DFT results

crystal & case & functional & shortest Fe-Fe distance within the cluster [Å] & shortest distance to a surface Ir atom [Å] & net Bader charge on the cluster [e] & net Hirshfeld spin moment on the cluster [μB] & adhesion energy against the free cluster frozen in this shape (positive if bound) [eV] \\
\hline
Fe cluster with 3 atoms on Ir(111) & lowest flat-lying form & r2SCAN+rVV10 & 2.61 & 2.45 & 1.48 & 10.2 & 10.02 \\